First-principles data

With HSE06+D3, we obtain for C10H6Br2N2O4 (P-1, #2) a calculated band gap of 2.3 eV.
With DD-PBE0, we obtain for Cs2NaTa3O9 (P-3m1) a calculated band gap of 3.3 eV.
Calculations on K2LiGaF6 (Fm-3m, #225) (under 10 GPa) with revPBE0 yield a calculated band gap of 10.6 eV.
With r²SCAN+rVV10, we obtain for MnGaSi (Pnma, #62) a calculated band gap of 0.6 eV.
With HSE06, we obtain for Cd3PbS3Se (P4/mmm) (on the lattice of Cd3HgS3Se) a calculated band gap of 0.0 eV.
Calculations on YInHf2O7 (Imma, #74) with HISS yield a calculated band gap of 3.7 eV.
With HSE06, we obtain for MgAl2P2 (P63/mmc) (on the lattice of MgIn2P2) a calculated band gap of 0.2 eV.
With N12, we obtain for Hg2Zn5S4Se3 (R3m) (remark: doubtful: the gap is so narrow that the bands may be crossed or inverted) a calculated band gap of 0.1 eV.